Computed values

crystal, case, functional, r(Cd–N_ring) [Å], Cd–O(hydroxo) bond length [Å], shortest Cd–O(aqua) bond length [Å], maximum Cd–O distance to coordinated water [Å]
aqueous [Cd(CH2N5)(OH)(H2O)4], "distorted octahedral, singlet, ligand bound by 1 ring N; ligand, in any protonation state: 5-aminotetrazolate", B3LYP-D4/C-PCM with no outer waters, 2.226, 2.121, 2.467, 2.547